DFT results

Formula  Space group  System  Method  Remark  Surface energy [J/m2]
TiPo(10-10)  P6_3/mmc, No. 194  6.5 Å film  HSE  doubtful: it includes the strain energy of another functional's geometry  -0.11
AlInN2(010)  Pna2_1, No. 33  10.0 Å film  PET-OMAD-S (machine-learned potential)  -  1.83
GaAl4P2As3  R3m  (11-20) surface, 7.9 Å film  r²SCAN+SOC  -  0.87
Al3Fe2Mn(101)  P4/mmm, No. 123  10.8 Å film  rev-vdW-DF2  doubtful: it includes the strain energy of another functional's geometry  2.47